Calculated properties

According to PET-OMat-S (machine-learned potential), PbSi5 (P21/m, #11) has a formation energy of 0.21 eV per atom.
At the GGA-PBEsol level, TaNbWAl (P4mm) (1 + 1 superlattice) shows a volume of 16.6 Å³ per atom.
At the MGGAC level, Mn2Co4AlGe (P4/nmm, #129) (2:2 superlattice) shows a density of states within about 0.4 eV of the Fermi level of 0.522 states/eV per atom, a spin polarisation near the Fermi level of 34.68 % and a largest spin moment on one atom of 3.226 μB.
At the HSE06 hybrid DFT level, a two-dimensional (2D) nanosheet of PbAt2 (two monolayers in the same orientation, astatine above lead) shows an ionization energy of 6.26 eV.
According to r2SCAN meta-GGA, HgGeBiSb (P-4, #81) (2:2 superlattice) has a volume of 33.2 Å³ per atom.
At the SevenNet-0 (machine-learned potential) level, WNiRh (Amm2, #38) (1:1 superlattice) shows a highest zone-centre vibration of the computed cell of 218.9 cm⁻¹.
At the CHGNet 0.3.0 (machine-learned potential) level, Ti4CN (Pmma) (2 + 2 superlattice) shows a volume of 12.9 Å³ per atom.
According to r2SCAN meta-GGA, Sr2BiBr (R-3m, #166) has an electron effective mass of 0.21 electron masses.